Crystal; Symmetry; Case; Theory; Result
CdRaSb2Sr; No. 36; (0 1 0) surface, slab thickness = 9.4 Å; hybrid DFT (HSE06); computed smallest valence-to-conduction band gap at the same k-point 0.899 eV
Ag8AuPt2; No. 12; (1 0 0) surface, slab thickness = 14.0 Å; hybrid DFT (HSE06); computed E_gap 0.00 eV